Relaxed structures from a DFT study of these cases:
- an O vacancy with added 2 H near the interface of orthorhombic Hf0.5Zr0.5O2(100) on amorphous SiO2
- an O vacancy near the interface of orthorhombic Hf0.5Zr0.5O2(100) on amorphous SiO2

They can include metastable forms and reference structures, such as a clean host or a free molecule. Learned potentials proposed many of the starting structures, and made any amorphous part.

A periodic cell (H2Hf25O173Si37Zr25, charge +1, net moment 1 μB), relaxed in r2SCAN:
262
Lattice="11.3069 0 0 0.0483 11.343 0 0 0 25.8547" pbc="T T T"
O 11.186 10.267 0.022
O 2.873 6.016 0.123
O 6.715 1.086 0.175
O 4.935 7.68 0.212
O 7.258 8.843 0.243
O 9.294 1.895 0.283
O 0.343 6.778 0.299
O 2.441 10.923 0.353
O 4.864 4.124 0.47
Zr 2.417 1.833 0.925
Zr 9.118 4.126 0.933
Hf 1.099 4.988 0.935
Hf 3.545 9.304 1.049
Zr 11.312 8.6 1.173
Zr 4.626 5.89 1.274
Zr 6.827 10.693 1.261
Hf 10.462 0.607 1.408
Hf 5.911 2.776 1.386
Hf 8.232 7.404 1.386
O 8.794 10.743 1.722
O 4.244 1.596 1.772
O 10.925 3.689 1.816
O 6.575 6.214 1.895
O 1.878 8.428 1.884
O 0.931 1.086 2.442
O 7.682 3.33 2.45
O 5.315 10.067 2.393
O 2.021 3.4 2.458
O 9.919 7.923 2.538
O 3.17 5.579 2.61
O 8.903 5.611 2.563
O 4.183 7.873 2.663
O 11.038 10.23 2.668
O 6.476 1.02 2.752
O 0.707 6.12 2.935
O 7.491 8.674 2.955
O 3.008 10.713 2.997
O 9.789 1.62 3.095
O 5.277 4.011 3.115
Zr 4.579 0.5 3.6
Zr 0.239 2.847 3.61
Zr 7.076 5.123 3.647
Zr 2.443 7.315 3.65
Zr 9.273 9.693 3.702
Hf 3.368 4.068 3.946
Hf 7.961 1.81 4.007
Hf 10.311 6.309 3.995
Hf 5.649 8.59 3.956
Hf 1.25 10.881 3.956
O 3.489 1.983 4.442
O 10.316 4.241 4.506
O 1.26 8.796 4.485
O 8.124 11.114 4.509
O 5.858 6.501 4.576
O 0.508 1.277 5.017
O 9.602 8.091 5.035
O 5.084 10.347 5.01
O 7.267 3.559 5.092
O 2.819 5.785 5.129
O 1.678 3.551 5.245
O 8.471 5.843 5.204
O 6.228 1.276 5.336
O 3.966 8.114 5.255
O 10.726 10.384 5.257
O 7.01 8.849 5.628
O 0.213 6.519 5.7
O 2.479 11.075 5.692
O 9.166 2.037 5.757
O 4.586 4.15 5.911
Zr 2.317 1.774 6.278
Zr 9.105 4.114 6.288
Zr 0.085 8.638 6.256
Zr 6.88 10.854 6.278
Zr 4.732 6.429 6.396
Hf 10.373 0.636 6.587
H 3.916 4.158 6.619
Hf 1.375 5.148 6.65
Hf 8.126 7.46 6.583
Hf 3.654 9.68 6.588
Hf 6.011 2.771 6.684
O 1.935 8.542 7.119
O 4.162 1.728 7.156
O 10.945 4.005 7.156
O 8.701 10.846 7.16
O 0.823 1.132 7.588
O 9.921 7.962 7.643
O 5.406 10.225 7.637
O 7.681 3.415 7.792
O 3.234 5.565 7.754
O 8.752 5.743 7.806
O 11.057 10.228 7.818
O 1.982 3.382 7.944
O 4.259 7.985 7.872
O 6.543 1.162 7.996
O 0.783 6.253 8.347
O 7.549 8.603 8.307
O 9.778 1.734 8.425
O 3.057 10.825 8.363
O 5.243 3.742 8.601
Zr 0.139 2.889 8.942
Zr 6.985 5.282 8.868
Zr 2.495 7.457 8.892
Zr 9.248 9.767 8.882
Zr 4.715 0.634 8.958
Hf 1.214 10.857 9.146
Hf 10.216 6.452 9.18
Hf 5.727 8.696 9.258
Hf 7.97 1.936 9.398
H 5.57 3.267 9.388
Hf 3.244 4.078 9.461
O 5.664 6.587 9.628
O 1.211 8.791 9.647
O 10.274 4.372 9.795
O 3.491 1.968 9.997
O 8.287 11.293 9.978
O 0.639 1.242 10.113
O 9.619 8.196 10.232
O 5.173 10.466 10.226
O 2.671 5.879 10.319
O 7.274 3.739 10.436
O 8.432 6.03 10.392
O 10.725 10.42 10.371
O 3.905 8.214 10.544
O 6.16 1.5 10.629
O 1.575 3.593 10.647
O 7.022 8.961 10.921
O 11.285 6.573 11.023
O 4.615 4.295 11.065
O 2.26 10.843 11.141
O 9.173 2.234 11.153
Zr 2.175 1.544 11.549
Zr 9.025 4.325 11.501
Zr 4.446 6.423 11.465
Zr 0.139 8.703 11.459
Hf 9.996 0.432 11.694
Zr 6.735 10.975 11.676
Hf 8.253 7.601 11.837
Hf 1.206 5.335 11.923
O 6.383 6.421 12.137
Hf 5.896 3.077 12.182
O 1.834 8.216 12.282
Hf 3.362 9.501 12.325
O 10.86 4.035 12.524
O 0.265 1.516 12.621
O 8.459 11.124 12.595
O 3.016 5.834 12.885
O 9.903 8.218 12.892
O 3.484 1.03 12.987
O 8.773 5.849 12.996
O 10.987 10.36 12.959
O 5.166 10.414 13.084
O 6.094 1.289 13.157
O 4.619 7.784 13.183
O 1.884 3.315 13.292
O 7.457 3.846 13.258
Si 0.269 2.907 13.426
O 7.294 8.34 13.516
O 4.529 3.462 13.619
Si 6.115 7.285 13.562
Si 4.8 0.521 13.805
O 0.798 5.906 13.83
Si 10.347 9.308 14.039
Si 7.821 5.198 14.167
O 2.703 9.882 14.17
Si 3.147 3.531 14.422
Si 2.287 6.153 14.378
O 6.491 6.072 14.61
O 0.32 8.736 14.825
O 11.006 2.711 14.873
O 9.209 9.631 15.137
O 2.872 4.902 15.226
O 2.561 7.479 15.228
Si 1.884 8.958 15.202
O 4.759 0.677 15.426
O 2.85 2.35 15.488
O 8.701 5.02 15.498
O 0.353 0.309 15.959
Si 11.048 1.78 16.197
Si 4.094 1.837 16.387
O 5.045 3.162 16.541
O 9.522 7.383 16.456
O 9.499 1.578 16.605
Si 9.215 8.972 16.639
Si 9.417 5.797 16.744
O 1.796 9.589 16.706
O 10.811 5.034 17.058
Si 0.55 10.527 17.146
O 0.541 2.646 17.301
O 7.49 3.092 17.315
O 7.789 9.176 17.428
O 10.459 9.709 17.394
Si 6.03 3.597 17.754
O 3.665 1.403 17.891
Si 8.687 2.182 17.863
Si 11.085 3.821 18.117
O 6.089 5.174 18.146
O 8.632 5.59 18.123
O 0.807 0.029 18.494
O 8.059 0.958 18.692
O 9.732 3.108 18.699
Si 7.072 8.935 18.896
Si 7.328 5.827 19.01
O 5.555 2.763 19.053
O 5.456 9.083 19.174
O 0.678 4.329 19.33
O 7.304 7.399 19.295
Si 4.249 1.86 19.355
O 1.272 6.912 19.673
O 7.784 9.97 19.913
Si 8.438 0.075 19.987
O 0.559 9.393 20.044
Si 0.31 10.97 19.963
O 4.716 0.546 20.145
O 10.062 11.26 20.087
O 3.286 2.671 20.396
O 7.463 5.074 20.427
Si 1.159 5.447 20.358
O 3.08 8.737 20.408
Si 1.542 8.249 20.555
Si 4.687 8.807 20.598
O 2.623 5.117 20.925
O 0.988 0.458 21.124
O 5.072 4.379 21.205
O 7.978 0.891 21.279
O 5.2 7.452 21.33
Si 3.561 3.924 21.426
O 0.167 5.535 21.642
Si 4.686 0.169 21.724
Si 6.576 4.626 21.697
O 5.06 9.941 21.702
O 1.051 7.959 22.079
O 7.208 3.266 22.273
O 3.258 0.43 22.372
Si 7.227 1.67 22.437
Si 1.686 0.663 22.547
O 5.738 1.06 22.566
O 6.492 5.778 22.839
Si 0.436 6.635 22.805
Si 5.465 7.034 22.874
O 3.368 3.691 23.028
O 1.387 2.14 23.149
O 4.081 6.709 23.633
O 10.387 6.779 23.669
O 6.174 8.231 23.733
O 1.219 10.923 23.652
O 8.077 1.409 23.797
O 1.599 6.221 23.836
Si 2.502 2.86 24.119
Si 2.81 6.961 24.632
O 3.308 1.742 24.952
O 2.638 8.486 25.155
Si 5.88 8.698 25.23
Si 1.132 11.097 25.237
Si 7.91 1.919 25.29
Si 10.182 6.45 25.255
O 1.869 3.586 25.488
O 10.678 4.802 25.516
O 5.212 10.124 25.62
O 7.418 3.419 25.663
O 0.584 1.223 25.764
O 8.629 5.904 25.806
O 9.685 7.992 25.852

A periodic cell (H2Hf25O173Si37Zr25), relaxed in r2SCAN:
262
Lattice="11.3069 0 0 0.0483 11.343 0 0 0 25.8547" pbc="T T T"
O 9.674 8.024 0.005
O 11.191 10.305 0.028
O 6.751 1.051 0.146
O 2.847 6.022 0.229
O 4.941 7.65 0.242
O 7.256 8.844 0.241
O 9.318 1.887 0.261
O 0.3 6.781 0.339
O 4.852 4.054 0.383
O 2.444 10.949 0.388
Zr 2.44 1.887 0.945
Zr 9.128 4.125 0.888
Hf 1.051 4.961 0.904
Hf 3.546 9.344 1.106
Zr 4.686 5.801 1.208
Zr 11.306 8.638 1.18
Zr 6.867 10.694 1.275
Hf 10.49 0.641 1.441
Hf 5.932 2.754 1.373
Hf 8.237 7.415 1.401
O 8.824 10.754 1.736
O 4.265 1.586 1.758
O 10.924 3.675 1.795
O 6.616 6.154 1.84
O 1.857 8.448 1.897
O 7.76 3.317 2.413
O 2.072 3.519 2.408
O 5.352 10.151 2.432
O 0.974 1.143 2.461
O 8.957 5.611 2.526
O 9.934 7.937 2.555
O 6.511 1.054 2.731
O 4.161 8.033 2.704
O 11.065 10.262 2.68
O 3.516 5.678 2.822
O 0.779 6.1 2.945
O 7.483 8.685 2.946
O 5.363 3.938 3.032
O 3.03 10.743 3.026
O 9.817 1.622 3.117
Zr 4.621 0.563 3.626
Zr 0.286 2.888 3.624
Zr 7.191 5.021 3.589
Zr 2.438 7.366 3.668
Zr 9.299 9.707 3.731
H 4.995 6.294 3.75
Hf 7.984 1.794 4.037
Hf 10.35 6.316 4.009
Hf 5.643 8.727 3.98
Hf 1.277 10.909 3.991
Hf 3.447 4.083 4.078
O 3.472 1.998 4.443
O 5.746 6.486 4.356
O 10.317 4.256 4.494
O 1.256 8.816 4.507
O 8.091 11.093 4.519
O 0.514 1.309 5.029
O 7.332 3.548 5.047
O 9.593 8.105 5.046
O 5.056 10.404 5.049
O 1.68 3.574 5.23
O 2.751 5.832 5.173
O 8.44 5.864 5.161
O 6.203 1.306 5.324
O 3.986 8.121 5.28
O 10.724 10.402 5.269
O 6.95 8.813 5.644
O 0.185 6.53 5.713
O 2.451 11.074 5.731
O 9.178 2.026 5.766
O 4.696 4.247 5.755
Zr 2.293 1.8 6.311
Zr 9.082 4.112 6.313
Zr 0.073 8.648 6.295
Zr 6.851 10.908 6.327
Zr 4.588 6.341 6.392
Hf 10.365 0.641 6.627
Hf 8.116 7.459 6.6
Hf 3.642 9.684 6.642
Hf 5.858 2.857 6.687
Hf 1.358 5.144 6.691
O 4.139 1.653 7.128
O 1.929 8.545 7.135
O 10.923 3.991 7.163
O 8.696 10.825 7.159
O 0.817 1.128 7.614
O 7.626 3.429 7.72
O 9.901 7.963 7.655
O 5.397 10.232 7.66
O 3.097 5.613 7.765
O 8.692 5.736 7.824
O 11.042 10.224 7.84
O 1.978 3.366 7.94
H 5.396 5.724 7.891
O 4.271 7.967 7.908
O 6.563 1.121 7.967
O 7.507 8.588 8.306
O 9.758 1.753 8.427
O 0.722 6.274 8.356
O 3.057 10.822 8.401
O 5.214 3.623 8.536
Zr 6.833 5.215 8.908
Zr 2.484 7.434 8.917
Zr 9.218 9.759 8.905
Zr 4.748 0.691 8.976
Zr 0.153 2.894 8.971
Hf 10.162 6.438 9.189
Hf 1.216 10.842 9.172
Hf 5.703 8.735 9.314
Hf 7.921 1.959 9.371
Hf 3.396 4.039 9.383
O 1.197 8.787 9.662
O 10.28 4.374 9.805
O 5.781 6.718 9.793
O 3.483 1.955 10.022
O 8.286 11.304 9.979
O 0.609 1.231 10.135
O 9.586 8.178 10.243
O 2.721 5.858 10.303
O 5.153 10.507 10.258
O 7.29 3.724 10.445
O 8.405 6.003 10.426
O 10.703 10.398 10.38
O 6.184 1.483 10.638
O 1.591 3.575 10.635
O 3.879 8.245 10.579
O 4.669 4.35 11.049
O 11.294 6.569 11.02
O 7.032 9.001 10.958
O 9.172 2.236 11.138
O 2.23 10.847 11.157
Zr 9.026 4.32 11.507
Zr 4.458 6.45 11.485
Zr 0.125 8.686 11.464
Zr 2.157 1.563 11.553
Hf 9.988 0.442 11.681
Zr 6.738 10.995 11.697
Hf 1.226 5.305 11.872
Hf 8.219 7.581 11.851
Hf 5.907 3.086 12.121
O 6.383 6.383 12.221
O 1.819 8.243 12.312
Hf 3.343 9.532 12.338
O 10.86 4.024 12.52
O 0.246 1.51 12.644
O 8.46 11.164 12.618
O 3.002 5.837 12.869
O 9.875 8.216 12.895
O 3.453 0.999 13
O 8.783 5.841 13.025
O 10.969 10.358 12.965
O 6.071 1.305 13.148
O 5.165 10.414 13.108
O 4.617 7.777 13.227
O 1.885 3.3 13.277
O 7.445 3.842 13.261
Si 0.268 2.91 13.429
O 4.519 3.452 13.579
Si 6.109 7.271 13.619
O 7.286 8.327 13.552
Si 4.79 0.529 13.8
O 0.784 5.878 13.799
Si 10.323 9.309 14.034
Si 7.816 5.186 14.176
O 2.691 9.881 14.201
Si 3.151 3.531 14.395
Si 2.263 6.142 14.352
O 6.505 6.066 14.677
O 0.29 8.739 14.839
O 11.055 2.732 14.899
O 9.192 9.625 15.148
O 2.869 4.899 15.203
O 2.521 7.458 15.227
Si 1.86 8.943 15.201
O 4.765 0.692 15.428
O 2.85 2.362 15.483
O 8.705 4.991 15.511
O 0.359 0.306 15.988
Si 11.066 1.784 16.206
Si 4.093 1.849 16.377
O 9.522 7.368 16.465
O 9.507 1.595 16.587
O 5.037 3.179 16.55
Si 9.207 8.956 16.64
Si 9.413 5.781 16.746
O 1.775 9.557 16.719
O 10.807 5.02 17.081
Si 0.541 10.506 17.157
O 0.54 2.631 17.343
O 7.486 3.091 17.311
O 7.781 9.145 17.444
O 10.44 9.703 17.409
Si 8.683 2.175 17.844
Si 6.03 3.599 17.757
O 3.668 1.404 17.883
Si 11.071 3.809 18.141
O 8.633 5.588 18.135
O 6.093 5.17 18.174
O 0.857 11.327 18.52
O 8.059 0.931 18.651
O 9.713 3.092 18.709
Si 7.067 8.917 18.911
Si 7.336 5.819 19.031
O 5.566 2.751 19.054
O 5.45 9.05 19.189
Si 4.255 1.852 19.344
O 7.309 7.389 19.339
O 0.639 4.32 19.372
O 1.245 6.904 19.698
O 7.766 9.973 19.919
Si 8.422 0.078 19.968
Si 0.29 10.949 19.984
O 4.72 0.54 20.14
O 0.511 9.37 20.106
O 10.045 11.263 20.097
O 3.292 2.667 20.383
Si 1.147 5.439 20.385
O 3.059 8.749 20.384
O 7.476 5.067 20.45
Si 1.533 8.241 20.574
Si 4.664 8.793 20.606
O 2.625 5.111 20.917
O 0.97 0.441 21.141
O 7.951 0.93 21.234
O 5.073 4.386 21.186
Si 3.566 3.917 21.412
O 5.129 7.437 21.37
Si 4.684 0.162 21.718
Si 6.567 4.63 21.709
O 0.189 5.525 21.695
O 5.045 9.932 21.7
O 1.114 7.936 22.115
O 7.181 3.268 22.3
O 3.254 0.434 22.358
Si 7.221 1.67 22.431
Si 1.684 0.664 22.554
O 5.74 1.041 22.568
Si 0.465 6.634 22.849
O 6.47 5.78 22.851
Si 5.426 7.023 22.911
O 3.382 3.678 23.011
O 1.386 2.15 23.129
O 4.072 6.662 23.711
O 10.402 6.824 23.679
O 1.234 10.941 23.679
O 8.1 1.395 23.769
O 6.131 8.235 23.75
O 1.597 6.213 23.913
Si 2.505 2.859 24.105
Si 2.805 6.957 24.716
O 3.295 1.737 24.944
O 2.639 8.487 25.2
Si 7.936 1.897 25.269
Si 10.171 6.48 25.259
Si 5.861 8.688 25.261
Si 1.148 11.134 25.264
O 1.873 3.611 25.449
O 10.67 4.808 25.468
O 7.437 3.4 25.631
O 5.19 10.108 25.662
O 0.605 1.262 25.787
O 8.63 5.925 25.788

A periodic cell (H2Hf25O173Si37Zr25), relaxed in r2SCAN:
262
Lattice="11.3069 0 0 0.0483 11.343 0 0 0 25.8547" pbc="T T T"
O 9.689 7.991 0
O 11.195 10.27 0.028
O 6.731 1.064 0.155
O 2.87 6.005 0.167
O 4.933 7.657 0.24
O 9.309 1.869 0.273
O 0.342 6.771 0.309
O 7.259 8.834 0.266
O 4.874 4.106 0.406
O 2.451 10.92 0.38
Zr 9.116 4.114 0.934
Hf 1.09 4.965 0.94
Zr 2.431 1.844 0.952
Hf 3.558 9.307 1.092
Zr 11.318 8.6 1.178
Zr 4.649 5.837 1.289
Zr 6.837 10.695 1.278
Hf 10.478 0.607 1.43
Hf 5.917 2.771 1.359
Hf 8.242 7.396 1.401
O 8.805 10.732 1.738
O 4.263 1.581 1.774
O 10.92 3.668 1.814
O 6.6 6.188 1.851
O 1.878 8.425 1.893
O 7.702 3.309 2.417
O 2.039 3.42 2.434
O 5.344 10.082 2.431
O 0.956 1.085 2.456
O 9.936 7.919 2.542
O 8.908 5.602 2.569
O 6.497 1.02 2.738
O 3.246 5.591 2.682
O 4.187 7.921 2.688
O 11.054 10.232 2.676
O 0.726 6.096 2.924
O 5.303 4.016 3.016
O 7.504 8.655 2.993
O 3.029 10.704 3.024
O 9.799 1.604 3.107
Zr 4.616 0.51 3.627
Zr 0.274 2.849 3.613
Zr 7.068 5.108 3.639
Zr 2.46 7.324 3.654
Zr 9.283 9.698 3.709
Hf 7.963 1.808 4.011
Hf 3.434 4.08 4.032
Hf 10.337 6.282 3.987
Hf 5.664 8.588 4
Hf 1.273 10.871 3.979
O 3.486 1.978 4.439
O 10.342 4.225 4.508
O 5.894 6.543 4.501
O 1.243 8.785 4.489
O 8.098 11.091 4.533
O 0.511 1.271 5.027
O 7.316 3.549 5.049
O 9.58 8.077 5.021
O 2.762 5.803 5.134
O 5.08 10.35 5.064
O 1.68 3.546 5.231
O 8.5 5.809 5.202
O 6.186 1.303 5.308
O 3.962 8.091 5.288
O 10.715 10.373 5.271
O 4.684 4.232 5.745
O 0.188 6.523 5.705
O 2.473 11.056 5.718
O 9.167 2.006 5.762
O 6.957 8.816 5.759
Zr 2.314 1.784 6.285
Zr 9.083 4.077 6.309
Zr 4.636 6.31 6.335
Zr 0.078 8.622 6.264
Zr 6.853 10.916 6.303
Hf 8.152 7.373 6.508
Hf 10.38 0.633 6.598
Hf 1.355 5.122 6.648
Hf 3.673 9.675 6.631
Hf 5.879 2.865 6.663
O 4.151 1.647 7.135
O 1.926 8.571 7.12
O 10.922 3.986 7.171
O 8.686 10.79 7.185
O 0.828 1.128 7.595
O 9.857 7.992 7.633
O 7.647 3.411 7.737
O 3.065 5.623 7.717
O 5.448 10.217 7.726
O 8.678 5.752 7.849
O 11.078 10.234 7.827
O 1.984 3.363 7.938
O 4.255 7.977 7.908
O 6.577 1.126 7.961
H 5.29 5.786 7.962
O 0.703 6.291 8.325
O 9.776 1.729 8.425
O 7.484 8.452 8.418
O 3.095 10.822 8.397
O 5.218 3.63 8.512
Zr 6.765 5.21 8.883
Zr 2.451 7.426 8.864
Zr 9.323 9.835 8.903
Zr 4.767 0.729 8.972
Zr 0.158 2.9 8.957
H 7.782 7.861 9.128
Hf 10.165 6.447 9.175
Hf 1.257 10.858 9.157
Hf 7.936 1.973 9.36
Hf 3.39 4.066 9.352
Hf 5.532 8.803 9.393
O 1.19 8.793 9.649
O 10.287 4.4 9.804
O 5.795 6.782 9.806
O 3.511 1.987 10.035
O 8.312 11.306 10.002
O 0.655 1.25 10.108
O 9.548 8.216 10.217
O 2.723 5.877 10.278
O 5.064 10.569 10.35
O 7.297 3.733 10.442
O 8.394 6.044 10.425
O 10.736 10.434 10.372
O 6.21 1.493 10.626
O 1.6 3.597 10.625
O 3.851 8.275 10.58
O 4.694 4.389 11.012
O 11.294 6.604 11.009
O 6.984 9.02 10.964
O 9.19 2.258 11.125
O 2.212 10.859 11.147
Zr 2.164 1.58 11.542
Zr 9.018 4.349 11.492
Zr 4.459 6.466 11.474
Zr 0.149 8.71 11.463
Hf 9.971 0.46 11.679
Zr 6.738 11.012 11.714
Hf 1.218 5.32 11.852
Hf 8.207 7.604 11.875
Hf 5.911 3.105 12.095
O 6.375 6.393 12.231
O 1.83 8.294 12.32
Hf 3.352 9.602 12.363
O 10.856 4.046 12.507
O 0.241 1.527 12.614
O 8.455 11.194 12.641
O 2.992 5.856 12.846
O 9.876 8.239 12.882
O 3.444 0.934 12.992
O 8.775 5.861 13.025
O 10.966 10.379 12.958
O 6.054 1.328 13.132
O 4.608 7.794 13.221
O 5.203 10.413 13.159
O 1.878 3.302 13.266
O 7.436 3.858 13.251
Si 0.257 2.921 13.409
O 4.494 3.449 13.534
Si 6.094 7.28 13.627
O 7.277 8.334 13.566
Si 4.796 0.537 13.813
O 0.78 5.896 13.78
Si 10.323 9.328 14.028
Si 7.807 5.198 14.175
O 2.694 9.903 14.223
Si 2.258 6.161 14.334
Si 3.144 3.542 14.379
O 6.494 6.074 14.682
O 0.288 8.755 14.83
O 11.031 2.732 14.873
O 9.187 9.638 15.137
O 2.872 4.915 15.178
O 2.514 7.471 15.22
Si 1.855 8.956 15.21
O 4.772 0.719 15.435
O 2.855 2.379 15.473
O 8.7 4.999 15.505
O 0.349 0.315 15.972
Si 11.058 1.795 16.189
Si 4.091 1.874 16.381
O 9.509 7.38 16.454
O 9.503 1.608 16.585
O 5.039 3.2 16.551
Si 9.196 8.969 16.631
Si 9.41 5.793 16.74
O 1.759 9.569 16.727
O 10.811 5.041 17.066
Si 0.525 10.525 17.155
O 0.546 2.652 17.306
O 7.487 3.097 17.326
O 7.769 9.16 17.427
O 10.426 9.718 17.401
Si 6.031 3.609 17.765
O 3.656 1.432 17.884
Si 8.695 2.189 17.853
Si 11.089 3.827 18.12
O 8.634 5.592 18.128
O 6.093 5.182 18.174
O 0.778 0.027 18.506
O 8.087 0.945 18.668
O 9.736 3.11 18.701
Si 7.065 8.927 18.9
Si 7.34 5.829 19.028
O 5.56 2.76 19.057
O 5.449 9.056 19.181
O 0.677 4.33 19.34
O 7.321 7.4 19.322
Si 4.248 1.864 19.352
O 1.278 6.907 19.687
O 7.766 9.979 19.907
Si 8.434 0.076 19.98
Si 0.302 10.96 19.98
O 4.708 0.54 20.131
O 0.562 9.384 20.052
O 10.052 11.236 20.124
O 3.294 2.671 20.402
O 7.478 5.074 20.444
Si 1.169 5.441 20.372
O 3.082 8.735 20.425
Si 1.545 8.243 20.569
Si 4.689 8.797 20.613
O 2.639 5.114 20.924
O 0.983 0.445 21.14
O 7.959 0.916 21.248
O 5.085 4.375 21.212
Si 3.573 3.92 21.435
O 5.192 7.447 21.36
Si 4.689 0.168 21.713
Si 6.585 4.629 21.714
O 0.188 5.524 21.663
O 5.078 9.943 21.697
O 1.056 7.953 22.093
O 7.217 3.271 22.291
O 3.26 0.416 22.362
Si 7.228 1.673 22.435
Si 1.691 0.656 22.56
O 5.735 1.07 22.552
Si 0.452 6.628 22.828
O 6.498 5.78 22.854
Si 5.461 7.028 22.906
O 3.378 3.681 23.032
O 1.399 2.137 23.147
O 4.086 6.686 23.667
O 10.397 6.773 23.677
O 1.236 10.922 23.673
O 8.088 1.386 23.78
O 6.166 8.229 23.76
O 1.614 6.219 23.858
Si 2.513 2.851 24.128
Si 2.819 6.952 24.677
O 3.314 1.729 24.957
O 2.646 8.48 25.179
Si 7.929 1.896 25.28
Si 10.189 6.445 25.266
Si 5.875 8.68 25.267
Si 1.15 11.1 25.261
O 1.876 3.584 25.481
O 10.684 4.793 25.512
O 7.44 3.401 25.632
O 5.209 10.108 25.652
O 0.601 1.227 25.782
O 8.641 5.9 25.812
